DFT results

P1 Sr1 Te3 (space group P21/c) | r²SCAN+rVV10 | hole mass (at 14° from the normal to the ab plane) 0.57 m_e | hole mass (along b) 2.8 m_e | hole mass (at 14° from a) 3.8 m_e